At the DFT-r2SCAN level, a hydrogen interstitial paired with a tantalum dopant on a zirconium site (H_i–Ta_Zr) in monoclinic zirconia (q = 0) shows a Bader partial charge q on one oxygen atom lying 3.7 Å from the defect center of -1.36 e, a Zr Bader charge (mean of 2 atoms, 3.8 Å from defect centre) of 2.66 e and a Bader partial charge q on one oxygen atom lying 4.4 Å from the defect center of -1.36 e.
According to r²SCAN on r²SCAN+rVV10 geometries, a surface O atom (bonded to 2 Hf; level with the adsorbate-free surface's top heavy atom) beside intact adsorbed B2H6 on clean (001)-oriented monoclinic HfO2 surface (surface coverage 0.95 nm⁻²) (remark: the surface is metastable, as it has a lower form; at best metastable, as a reacted form is lower; a bond of the surface opens) has a Bader charge on O in the ground state of -1.25 e and a final-state partial charge on O from Bader analysis, including the charge of the core hole of -0.75 e.